Within r2SCAN, Fe2 Mo2 Si5 V2 (#72) is found to have a total magnetic moment per atom of 0.0 Bohr magnetons per atom.
Within r2SCAN, Br3 Cl9 Cs4 Sn2 (#35) is found to have a total magnetic moment per atom of 0.0 Bohr magnetons per atom.
Within HSE06, As4 Be1 Mg1 Si2 (#121) is found to have a calculated band gap Eg of 1.1 eV.
Within HSE06, Cr1 Sc1 Te3 (#182) is found to have an atomic volume of 28 Å3/atom.
Ga2 O9 Rh4 (#165) was studied in HSE06, where its total magnetic moment per atom equals 0.0 Bohr magnetons per atom.
Co2 Fe1 Si6 (#63) was studied in r2SCAN, where its median-to-maximum ratio of the plasma frequencies along the three principal axes equals 0.65, its solar-weighted absorptance of a planar surface equals 50 %, its light transmittance τv of a layer of thickness 10 nm under daylight illumination equals 44 %, its plasmonic quality factor −ε1/ε2 at 555 nm equals 0.00, its reflectance at 555 nm equals 34 % and its polarization-dependent reflectance difference (555 nm) equals 7 points.
Al3 Cs3 O16 Si1 Ti4 (#111) was studied in r2SCAN, where its calculated band gap Eg equals 4.8 eV.
Be1 Ge1 Se3 (#9) was studied in r2SCAN, where its bulk modulus B equals 39 GPa.
Ag1 Cu1 N4 Pa2 (#187) was studied in HSE06 (remark: without LO-TO splitting), where its ω_max(Γ) equals 713 1/cm.
CaO2 (Immm) was studied in r2SCAN, where its bulk modulus B equals 102 GPa.
Ge1 O4 Pd1 (#10) was studied in r2SCAN, Reuss's bound at 300 K, where its r2SCAN Reuss-averaged bulk modulus at 300 K equals 214.4 GPa.
Within r2SCAN+rVV10, a N1 Sn2 Th1(010) slab (#63) is found to have a surface energy σ of 0.6 J/m^2.
Within r2SCAN, BeTiBO4 (Pnma) is found to have a calculated band gap Eg of 0.4 eV.
B8 C12 Ca3 Na1 (#25) was studied in r2SCAN, where its theoretical density equals 2.27 g/cm3, its energy above the lowest-energy combination of other phases equals 76 meV atom⁻¹, its E_coh equals 6.43 eV per atom and its DOS at the Fermi level equals 0.14 per eV per atom.
Within r2SCAN, Ta9 W1 (#166) is found to have an atomic volume of 18 Å3/atom.
As3 Sb4 Se1 (#6) was studied in r2SCAN+rVV10, where its total magnetic moment per atom equals 0.0 Bohr magnetons per atom.
Within r2SCAN, the (0001) surface of VFe5AlSi3 (R3m) (no spin) (remark: may be polar) is found to have a surface energy σ of 2.8 J/m^2.
Within HSE06, Hf1 O1 S1 (#129) is found to have a total magnetic moment per atom of 0.0 Bohr magnetons per atom.
The (110) surface of Zn2GaPN4 (I-4) was studied in r2SCAN (remark: may be polar), where its surface energy σ equals 2.3 J/m^2.
Within Meep, on r2SCAN+U with the gap of HSE06, Li1 Ni2 O4 (#212) is found to have an extinction ratio of the wire grid at 365 nm of 12.4 dB and a pass-axis transmittance of the wire grid at 365 nm of 78 %.
Within r2SCAN+U, rutile MoO2 is found to have a theoretical density of 6.13 g/cm3 and a DOS at the Fermi level of 0.096 per eV per atom. Measurements on MoO2 (P21/c) find a density of 6.47 g/cm³ (given as specific gravity).
K2Pt2Ge (C2/c) was studied in r2SCAN, where its bulk modulus B equals 58 GPa.
Within HSE06, on the structure from r2SCAN+U, of the electrons alone, at long wavelengths, Ruddlesden-Popper Ca2MnO4 (#142) is found to have a RI of 2.216 and an optical anisotropy Δn of 0.046.
Within r2SCAN, a P1 Ru1 W1(112) slab (#62) is found to have a WF of 4.5 eV.
Within r2SCAN, the (20-1) surface of CoAl(BO3)2 (P21/c) (no spin) is found to have a surface energy σ of 1.6 J/m^2.
Within r2SCAN, Be7 Cu2 Sn1 Te10 (#113) is found to have an elastic shear modulus of 35 GPa and a Young modulus of 86 GPa.
Within r2SCAN+rVV10, Cl8 Hf1 Zr1 (#3) is found to have a maximum acousto-optic figure of merit M2 for longitudinal waves of 109.77 10⁻¹⁵ s³/kg, a highest value of the Brillouin figure n⁷p²/(ρv) of 955 10⁻⁹ m² s/kg, an orientation-averaged dn/dp of 71.66 10⁻³ per GPa and a highest photoelastic stress coefficient of 32.71 per TPa.
Within r2SCAN, CsSnBi (Pnma) is found to have a total magnetic moment per atom of 0.0 Bohr magnetons per atom.
N1 O4 Sc5 (#87) was studied in r2SCAN, where its total magnetic moment per atom equals 0.0 Bohr magnetons per atom.
an As2 Mg1 Se4(101) slab (#12) was studied in r2SCAN, where its surface energy σ equals 0.1 J/m^2.
Cs2NiSe16 (P-4b2) was studied in r2SCAN+rVV10, where its atomic volume equals 29 Å3/atom.
Al2 Mg1 Te4 (#25) was studied in r2SCAN+rVV10, where its elastic shear modulus equals 15 GPa and its Young modulus equals 38 GPa.